Calculated properties

amorphous In-Ga-Zn oxide (In:Ga:Zn = 1:4:1), O atom (bonded to 2 In, 1 Ga and 1 Zn; 3.09 Å from the defect) at an O vacancy holding two H (charge 0; as two H on metals; the missing O was bonded to 1 In, 1 Ga and 1 Zn; nearest metals Zn at 2.1 Å, Ga at 2.2 Å, In at 2.6 Å, Ga at 2.8 Å and Zn at 3.1 Å) | r2SCAN (remark: not checked against measurements; a learned potential made the glass; with the core hole its sign may differ) | initial-state O 1s core-level binding energy shift relative to the O average in the defect-free film -0.05 eV | change in the atom's initial-state O 1s binding energy on introducing the defect -0.08 eV
additional S atom in a-Ta₂N, in one cell, at the highest saddle of the easiest endless path, with nearby atoms Ta 2.25, Ta 2.34, Ta 2.38, Ta 2.44, Ta 2.53, Ta 2.78 Å away, without zero-point energy | PBEsol on rescaled r2SCAN geometries (remark: not checked against measurements; a most stable site has a host atom moved to another place, and a lower one may have been missed; an unconverged hop may be higher; for H in metallic glasses such barriers are mostly above the measured ones; a learned potential made the glass) | activation energy for diffusion 3.28 eV
non-crystalline In–Ga–Zn oxide with [In]:[Ga]:[Zn] = 1:3:6, O atom (bonded to 1 In, 2 Ga and 1 Zn; 3.97 Å from the defect) at interstitial H (charge +1; as a hydroxyl; nearest metals Zn at 2.4 Å, Zn at 2.4 Å, Zn at 2.5 Å, In at 2.8 Å and Ga at 2.8 Å) | r2SCAN (remark: not checked against measurements; a learned potential made the glass; includes a lasting rearrangement of the glass; without the cell's charged background, about 0.2 eV higher per unit of positive charge; with the core hole its sign may differ) | initial-state O 1s core-level binding energy shift relative to the O average in the defect-free film 0.86 eV | change in the atom's initial-state O 1s binding energy on introducing the defect 0.42 eV
HCO adsorbed on Ru(0001) with an O precoverage of 5.9 nm⁻², periodic surface cell of 1.02 square nanometres | optB88-vdW//rev-vdW-DF2 (remark: the same calculation in rev-vdW-DF2 missed its lab check on clean surfaces; an adsorbed state may be short-lived) | adsorption energy relative to that on the clean surface (positive = destabilized) 0.03 eV